Computed values

Q: What does r²SCAN give for CoPt3 (space group Pm-3m) (-1.5% uniaxial strain along [110])?
A: The computed band gap is 0.0 eV.